Li2ZrTeO6 (space group R3), neutral lithium vacancy defect (Vac_Li) (site 1 of 2), 40-atom cell
functional: r²SCAN
total spin magnetic moment of the cell: 1 Bohr magnetons
maximum spin magnetic moment on a single atom: 0.118 Bohr magnetons

Th3In5 (space group Cmcm), lead dopant on an indium site (Pb_In) (site 2 of 3), 1 in 20
functional: r²SCAN
DOS near EF (about ±0.4 eV): 0.493 states/eV per atom

TaWS4 (space group P-6m2), neutral sulfur vacancy defect (Vac_S) (next to 3 Ta), 24-atom cell, from the pure elements
functional: LDA
remark: doubtful: it includes the strain energy of another functional's geometry
energy of formation: 3.35 eV

HfSiSe (space group P4/nmm), (100) slab, 8.9 Å film
functional: r²SCAN
vacuum work function: 4.66 eV

SrCa2F6 (space group I4/mmm), indium dopant on a calcium site (In_Ca), 25% In
functional: r²SCAN
lattice parameter a: 3.950 Å
unit-cell parameter c: 16.82 Å
average bond length at the dopant site (8 nearest neighbors): 2.432 Å
change in cell volume per atom: 1.771 %

GaAl4P3As2 (space group Imm2), (100) surface, 7.9 Å film
functional: MS2
conduction band minimum below the vacuum level: 4.16 eV

RbGdSe2 (space group R-3m)
functional: PBEsol
formation enthalpy: -1.75 eV/atom

Na2Ag3Cl5 (space group C2/m), (010) slab, 7.9 Å film
functional: PBEsol
calculated Eg (direct): 1.965 eV

CuGaW2O8 (space group P2), fluorine dopant on an oxygen site (F_O) (site 4 of 4), 1 in 16
functional: r²SCAN
total spin magnetic moment of the cell: 1 Bohr magnetons
maximum spin magnetic moment on a single atom: 0.346 Bohr magnetons

AlBN2, two-dimensional structure
functional: LDA
conduction band minimum below the vacuum level: 1.54 eV

pyrite-type IrTe2, (001) slab, 13.1 Å film
functional: PET-OMat-S (machine-learned potential)
γ_surf: 0.35 J/m2

CaWO4 (space group I41/amd)
functional: r²SCAN
calculated electronic band gap: 4.92 eV

ordered Sn0.5Ge0.5S0.5Te0.5 (space group Cm)
functional: WC
hole effective mass (harmonic mean over directions): 0.166 m_0

chalcopyrite ZnSiP2, (110) slab, 17.2 Å film
functional: PW91
conduction band minimum below the vacuum level: 4.65 eV

Si5Ge7N16 (space group P1), C substituting for N (site 10 of 16), 1 in 16
functional: PBE
total spin magnetic moment of the cell: 1 Bohr magnetons
maximum spin magnetic moment on a single atom: 0.411 Bohr magnetons

ZnSiN2 (space group R3m), Ge substituting for N (next to 1 Si), under -1.2% of biaxial strain in the (0001) plane (on the ordered crystal's own axes), 1 in 14
functional: PBEsol
total spin magnetic moment of the cell: 1.028 Bohr magnetons
maximum spin magnetic moment on a single atom: 0.134 Bohr magnetons

Mo2SSe3 (space group Pmn21), sheet, 1 layer
functional: GLLB-SC
calculated Eg (direct): 2.186 eV

InAl4P3As2 (space group Imm2), (100) surface, 8.0 Å film
functional: r²SCAN
E_vac − E_VBM: 5.64 eV

ordered Hf0.5Zr0.5Se2 (space group P21/m), two-dimensional structure, 1 layer
functional: HSE03
E_vac − E_VBM: 5.89 eV

Sc4Zr3O12 (space group R-3)
functional: LDA
remark: doubtful: it includes the strain energy of another functional's geometry
formation enthalpy: -3.78 eV/atom

ordered Cd0.5Zn0.5Al1.5Ga0.5O4 (space group R3m)
functional: MACE-MPA-0 (machine-learned potential)
bulk modulus B: 169 GPa

GaSc2N3 (space group P-3m1), (10-10) slab, 5.5 Å film
functional: PBE
calculated electronic band gap: 2.01 eV

HfMo2 (space group Fd-3m)
functional: r²SCAN
lattice parameter a: 7.549 Å
experimental value: a = 7.562 Å (MgCu2 type)

ordered Ta0.5Nb0.5SiC2 (space group P3m1), boron dopant on a silicon site (B_Si) (site 1 of 2), 1 in 8
functional: r²SCAN+SOC
DOS near EF (about ±0.4 eV): 0.324 states/eV per atom